Computed values

Within PBEsol, Si3N4 (P31c) (α-Si3N4-type structure, in shear on (0001) along [11-20], other stresses relaxed) (remark: the indices depend on the axes' setting, which may be turned 180° about c from the usual one) is found to have a true shear stress (at 21% shear strain) of 25.6 GPa, a true shear stress (at 24.5% shear strain) of 30.0 GPa, a true shear stress (at 28% shear strain) of 34.5 GPa, a true shear stress (at 31.5% shear strain) of 38.7 GPa, a true shear stress (at 35% shear strain) of 42.2 GPa and a true shear stress (at 36.1% shear strain) of 42.7 GPa.
F on O's site next to Zn on Ga's site in beta-Ga2O3 (C2/m) (charge +1, spin 1/2, on the Ga site with 4 O at a mean 1.84 Å and the O site with 3 Ga at a mean 1.91 Å, about C1 symmetry, nucleus: Zn with 3 O at 1.86 to 1.96 Å and 1 F at 2.02 Å, part of the defect, 1.96 Å from the atom with the most spin) was studied in HSE06 (remark: the sign means little, as η is near 1), where its quadrupole coupling eQVzz/h of ⁶⁷Zn equals 31.7 MHz and its field-gradient asymmetry η equals 0.94.
Within rev-vdW-DF2//r2SCAN+rVV10, the reaction O-H* + In(NMe2)3 → O-In(NMe2)2* + HNMe2 (first ligand exchange) on hydroxylated α-Al2O3(0001), with 15.3 bridging OH per nm² (cell area 1.37 nm²) (remark: r2SCAN+rVV10 missed its lab check on barriers; a barrierless path may exist) is found to have an activation barrier (from the adsorbed state) of 0.49 eV, a transition-state energy (relative to the separated reactants) of -1.75 eV, a reverse barrier (from the adsorbed products) of 0.65 eV and an overall barrier (largest rise from any state to a later one, desorption included) of 0.91 eV.
Within r2SCAN, a Ga atom (bonded to 4 O; 3.82 Å from the defect) at an O vacancy holding one H (charge +1; as H on metal; the missing O was bonded to 3 Ga; nearest metals Ga at 1.7 Å, Ga at 2.1 Å, Ga at 2.2 Å, Ga at 3.4 Å and Ga at 3.6 Å) in amorphous In-Ga oxide (In:Ga = 1:5) (remark: not checked against measurements; a learned potential made the glass; the structure isn't a minimum in HSE06; without the cell's charged background, about 0.2 eV higher per unit of positive charge; with the core hole its sign may differ) is found to have an initial-state Ga 1s binding-energy shift (relative to its element's mean in the defect-free film) of 0.07 eV and an initial-state Ga 1s binding-energy shift (relative to the same atom without the defect) of 0.01 eV.
Within B2GP-PLYP-D3(BJ)//ωB97X-D3(BJ), the gas-phase dissociative ionization e⁻ + TeH(OtBu) → Te(OtBu)⁺ + H + 2 e⁻ (remark: not checked against measurements) is found to have a thermochemical threshold energy at 0 K of 10.34 eV.
Within r2SCAN+rVV10, rocksalt-structured AlN with 8.33% of its cation sites taken by Li and 8.33% by Ta (zero pressure, one Al40Li4Ta4N48 SQS) is found to have a mean Bader charge of Al of 2.54 e, a mean Bader charge of Ta of 2.64 e, a mean Bader charge of Li of 0.88 e and a mean Bader charge of N of -2.41 e.
Within r2SCAN + one-dimensional multiphonon theory with HSE06 coupling, Sn on Ga's site next to a vacancy of Ga in zinc-blende GaAs (F-43m) (net spin 1 μB at charge -1 and 0 μB at charge -2) (remark: depends on the cell's size; other routes probably dominate; such values missed their lab check badly, and real capture can be far faster) is found to have a direct multiphonon capture cross-section at 300 K (electron capture at charge -1) of 2.9e-20 cm².
Within rev-vdW-DF2, the surface reaction Mo(C6H6)2(ads) → Mo(C6H6)(ads) + C6H6(ads) on NH-covered Mo(321) (10.8 NH per nm²) (supercell area of 1.67 nm²) (remark: this method missed its lab check on clean surfaces' barriers; a lower path may have been missed) is found to have an energy of the transition state relative to the gas-phase reactant of 0.54 eV.
gaseous MoCl(NCMe)2 (name: bis(acetonitrile)chloromolybdenum) was studied in ωB97M-V//ωB97X-D3(BJ) (remark: not checked against measurements; the ion may have a lower form), where its adiabatic electron affinity equals 1.44 eV.
The reaction Si-Si + HCl → Si-Cl + H-Si of one molecule with one Si-Si bond in a-Si:H supercell of composition H12Si108 (hydrogen atomic fraction 10%) (minimum over the sampled bonds of this type) was studied in r2SCAN+rVV10 (remark: this method missed its lab check on reaction energies; a learned potential made the glass; some cells of the glass have a lower form), where its reaction energy (from the free gas and the empty glass, negative if favourable) equals -1.74 eV.
Within DD-PBE0 on HSE06 geometries, C on O's site next to Sr on Zr's site in monoclinic ZrO2 (P21/c) (charge +1, spin 1/2, on the O site with 3 Zr at a mean 2.09 Å, about C1 symmetry, nucleus: C with 2 O at 1.35 to 1.44 Å, 3 Zr at 2.43 to 2.77 Å and 1 Sr at 2.54 Å, part of the defect and with the most spin) (remark: this charge is never the stable one) is found to have an isotropic ¹³C hyperfine coupling a of 97.8 MHz, an axial ¹³C hyperfine coupling b (A∥ = a + 2b) of 57.7 MHz and a net spin on the atom (in its Voronoi cell) of 0.552 electrons.
Within ωB97M-V/SMD//B3LYP-D4 with 12 explicit outer waters, the neutral complex [Cd(CH2N5)(OH)(H2O)4] in water (octahedral, singlet, ligand bound by 1 ring N; ligand, in any protonation state: 5-aminotetrazolate) is found to have a total intrinsic atomic orbital charge on the outer waters of -0.05 e.